First-principles data

Crystal, Symmetry, System, Theory, Remark, Result
Nb4Mo3Cr, P4/mmm, "(110)-oriented surface, slab thickness = 9.0 Å", r²SCAN, doubtful, density of states within about 0.2 eV of the Fermi energy 0.827 states/eV per atom
Ca2MgPd2, Immm, "(100)-oriented surface, slab thickness = 8.6 Å", r²SCAN, -, specific surface energy 0.94 J m-2
V8Ru, I4/mmm, "(110) surface, 18.8 Å film", GGA-PBEsol, -, specific surface energy 2.99 J m-2
TaVN, Cm, -, r²SCAN, -, atomic volume 12.0 A^3/atom